diamond-cubic germanium [Fd-3m, No. 227], substitutional iron (Fe_Ge), at the measured lattice, charge -2, spin 2, about D2d symmetry, nucleus: Ge with 4 Ge at 2.44 to 2.46 Å, 3.97 Å from the atom with the most spin, mean of 8 alike by HSE06 hybrid DFT (remark: the isotropic part lacks core polarization) => isotropic ⁷³Ge hyperfine coupling a -3.45 MHz, axial ⁷³Ge hyperfine coupling b (A∥ = a + 2b) -0.19 MHz
rutile GeO2 [P42/mnm], Al on Ge's site next to Ga on Ge's site, charge -1, spin 1/2, about Cs symmetry, nucleus: Ge with 6 O at 1.86 to 1.93 Å, 3.32 Å from the atom with the most spin by HSE06 hybrid DFT (remark: the isotropic part lacks core polarization) => isotropic ⁷³Ge hyperfine coupling a 1.33 MHz, axial ⁷³Ge hyperfine coupling b (A∥ = a + 2b) -0.06 MHz